At the r²SCAN level, ScZrTiFe₆ [I4̄m2] shows a net moment of 1.14 μB/atom.